Calculated properties

r2SCAN meta-GGA predicts that Y3FeO6 [#38] has a net magnetic moment μ of 0.00 μB/atom.